transition-state theory on r2SCAN+rVV10 predicts that the reaction N-H* + WCl5 → N-WCl4* + HCl at a full inhibitor layer of acetylacetone (enol) (bound by Hacac + NH2* → C5H7O2* + NH3; 3.4 per nm²) on amorphous Si3N4 film surface with NH2 and NH site densities of 4.3 and 4.3 nm⁻², respectively (1.16 nm² cell, gas at 10 Pa) (remark: not checked against measurements; a structure isn't fully relaxed; from a constrained structure, not a true saddle; its edge-sharing tetrahedra may be unusually reactive; one patch of a glass that a learned potential made; other bonds change too; the slab has a lower form; with estimated vibrations) has a log10 of the prefactor of the reaction from the adsorbed state in s⁻¹ (400 °C) of 13.2 and a log10 of the rate constant of the reaction from the adsorbed state in s⁻¹ (400 °C) of -21.1.
transition-state theory on r2SCAN+rVV10 predicts that the reaction O-[C2H6ClSi]* + Hf(NMe2)4 → O-Hf(NMe2)3* + [C2H6ClSi]NMe2 (Hf(NMe2)4 = tetrakis(dimethylamido)hafnium) at a full inhibitor layer of dichlorodimethylsilane (bound by SiMe2Cl2 + H* → SiC2H6Cl* + HCl; 2.8 per nm²) on amorphous SiO2 with 4.1 OH per nm² (1.45 nm² cell, gas at 10 Pa) (remark: not checked against measurements; an unconfirmed saddle; one patch of a glass that a learned potential made; the slab has a lower form; with estimated vibrations) has a log10 of the prefactor of the reaction from the adsorbed state in s⁻¹ (250 °C) of 9.9 and a log10 of the rate constant of the reaction from the adsorbed state in s⁻¹ (250 °C) of -15.5.
transition-state theory on r2SCAN+rVV10 predicts that the reaction [C2H3O2]* + RuCpEt(CO)2 → [C2H3O2]Ru(C5H5)Et(CO)* + CO (RuCpEt(CO)2 = dicarbonyl(cyclopentadienyl)(ethyl)ruthenium) at a full inhibitor layer of acetic acid (bound by AcOH → C2H3O2* + ½ H2; 7.6 per nm²), less one molecule per cell, on bare Ru(0001) surface (1.57 nm² cell, gas at 10 Pa) (remark: not checked against measurements; from a constrained structure, not a true saddle; with estimated vibrations) has a log10 of the prefactor of the reaction from the adsorbed state in s⁻¹ (250 °C) of 11.1 and a log10 of the rate constant of the reaction from the adsorbed state in s⁻¹ (250 °C) of -16.3.